{"compound": "Pd substituting for Ir in amorphous Ir45Ta55", "system": "site average", "method": "PBEsol on r2SCAN geometries", "remark": "not checked against measurements; a learned potential made the glass; only 2 sites gave a value; sites were chosen for an easy hop of the host's atom", "attractive interaction energy with a neighbouring Ir vacancy (negative if repulsive) [eV]": -0.01, "activation barrier for a jump into an adjacent vacant Ir site [eV]": 0.95}